At the ωB97M-V/SMD//B3LYP-D4 with no outer waters level, aqueous [RuF2(H2O)4] (octahedral, singlet) shows an intrinsic atomic orbital partial charge on ruthenium of 0.97 e, a mean IAO charge of the coordinated fluorine atoms of -0.77 e, an average IAO charge per water ligand of 0.14 e and a most positive H atomic charge (IAO) of 0.431 e.

According to ωB97M-V/SMD//B3LYP-D4 with no outer waters, [RuF2(OH)2(H2O)2] (solvent: water) (octahedral, triplet) has an intrinsic atomic orbital partial charge on ruthenium of 1.74 e, a mean IAO charge of the coordinated fluorine atoms of -0.61 e, an average IAO charge per water ligand of 0.18 e, an average IAO charge per hydroxide ligand of -0.44 e, a most positive H atomic charge (IAO) of 0.445 e and a spin population on Ru of 1.61.